First-principles data

[r2SCAN] diamond cubic Si (Fd-3m), fluorine–fluorine complex (F_{i}–F_{i}), charge 0, C2h symmetry, atom: one of the defect's two F, with 2 Si as neighbours (remark: further local modes may be missing): on-site force constant (stiffest axis, with all other atoms held) = 15.4 eV/Å², on-site force constant (middle axis, with all other atoms held) = 9.84 eV/Å², on-site force constant (softest axis, with all other atoms held) = 1.52 eV/Å²